PET-OMat-S (machine-learned potential) run on Zr4CoPt (P4/mcc) finished: cell volume per atom = 19 Å³ per atom
TM run on YAu₂Si₂ (I4/mmm, tetragonal), Ge(Si), 1 out of 10 finished: D(E) averaged from about 0.4 eV below to about 0.4 eV above EF = 0.250 states/eV per atom